Q: What does GGA-PBEsol give for NbC in P-6m2?
A: The electronic density of states near the Fermi level (within about 0.4 eV) is 0.750 states/eV per atom.

Q: What does r²SCAN give for C11b Cr2Al in I4/mmm?
A: The electronic density of states near the Fermi level (within about 0.4 eV) is 0.719 states/eV per atom.

Q: What does HSE give for a neutral Sb vacancy (V_Sb) in IrLaSb in P31m, no. 157 (supercell of 27 atoms)?
A: The electronic density of states near the Fermi level (within about 0.4 eV) is 0.265 states/eV per atom.

Task: estimate the r²SCAN+SOC result for a neutral vanadium vacancy (Vac_V) in Sn2Mo3V3 in R32, no. 155 (supercell of 32 atoms).
Answer: electronic density of states near the Fermi level (within about 0.4 eV) 0.658 states/eV per atom

Task: estimate the r²SCAN result for a Hg atom occupying a Zn lattice site (Hg_Zn) (site 2 of 5) in Zn10YCa in Pmmm, no. 47 (sublattice concentration 1/20).
Answer: electronic density of states near the Fermi level (within about 0.4 eV) 0.300 states/eV per atom

Q: What does HSE give for a neutral S vacancy (V_S) (next to 6 Y) in Y2MgS3 in P-3m1, no. 164 (supercell of 24 atoms)?
A: The electronic density of states near the Fermi level (within about 0.4 eV) is 0.277 states/eV per atom.

Q: What does r²SCAN give for MoHfN2 in P-6m2, no. 187?
A: The electronic density of states near the Fermi level (within about 0.4 eV) is 0.407 states/eV per atom.

Q: What does LDA give for Ti2Zr2Te3Se4S in Pm, no. 6?
A: The electronic density of states near the Fermi level (within about 0.4 eV) is 0.383 states/eV per atom.

Task: estimate the LDA result for a neutral Mo vacancy (site 3 of 3) in ZrMo3S7Te in P3m1 (36-atom cell).
Answer: electronic density of states near the Fermi level (within about 0.4 eV) 0.340 states/eV per atom

Q: What does HISS give for an Y atom occupying a Sc lattice site (Y_Sc) (site 1 of 4) in In2ZrSc9 in P4/mmm, no. 123 (sublattice concentration 1/18)?
A: The electronic density of states near the Fermi level (within about 0.4 eV) is 0.940 states/eV per atom.

Task: estimate the GGA-PBEsol result for a Zr atom occupying a Ta lattice site (Zr_Ta) (site 1 of 4) in WTa15 in Pm-3m, no. 221 (sublattice concentration 1/30).
Answer: electronic density of states near the Fermi level (within about 0.4 eV) 1.240 states/eV per atom

Q: What does HSE give for CuAuPdSc in I-4m2, no. 119?
A: The electronic density of states near the Fermi level (within about 0.4 eV) is 0.315 states/eV per atom.

Q: What does HSE give for a neutral Cu vacancy (V_Cu) in CuPd2Hf in P4/mmm, no. 123 (supercell of 32 atoms)?
A: The electronic density of states near the Fermi level (within about 0.4 eV) is 0.250 states/eV per atom.

Task: estimate the GGA-PBEsol result for AlBaGe in P-6m2, no. 187.
Answer: electronic density of states near the Fermi level (within about 0.4 eV) 0.525 states/eV per atom

Q: What does GGA-PBEsol give for a neutral Ga vacancy (V_Ga) (site 1 of 3) in Ga4Ni3CoY2 in P-4m2, no. 115 (supercell of 30 atoms)?
A: The electronic density of states near the Fermi level (within about 0.4 eV) is 0.669 states/eV per atom.

Task: estimate the GGA-PBEsol result for ZrHf5Si3 in Amm2, no. 38.
Answer: electronic density of states near the Fermi level (within about 0.4 eV) 0.598 states/eV per atom, modulus of rigidity (Hill average) 86.61 GPa, E_VRH 216.8 GPa, largest normal-mode wavenumber at the simulation cell's Brillouin-zone center 424.8 1/cm, excess enthalpy over a mechanical mixture of P-62m Hf2Si and P-62m Zr2Si -11.77 meV per atom and νH 0.251